compound & case & theory & remark & result \\
\hline
gaseous Mn(CF3)(CO)5 & name: pentacarbonyl(trifluoromethyl)manganese & ωB97M-V//ωB97X-D3(BJ) & not checked against measurements; far from the other functionals; the double hybrid and the other functionals disagree & adiabatic ionization energy 8.49 eV \\
a-InGaZnO4 terminated by OH at an areal density of 6.9 nm⁻² & band of the bend of OH bonded to two Zn (the lower in wavenumber of 2 such; one mode per cell) at the reacting site before the step O-AlCl2* + H2O → O-AlCl(OH)* + HCl (earlier: AlCl3 monomer binds at O-H and loses Cl as HCl), slab model with a cell area of 1.2 nm² & DFT (PBEsol) & not checked against measurements; one small patch, and a learned potential made the glass; rough, from few k-points & infrared intensity (per cell, summed over both in-plane directions) 100 km/mol \\